First-principles data

Q: What does r²SCANh give for AlLaH6 [R-3m] (remark: doubtful)?
A: The computed electronic band gap is 1.36 eV.

Q: What does PET-OMat-S (machine-learned potential) give for ReZr2Te6 [C2/m] (remark: doubtful: it includes the strain energy of another functional's geometry)?
A: The formation energy per atom is -0.49 eV per atom.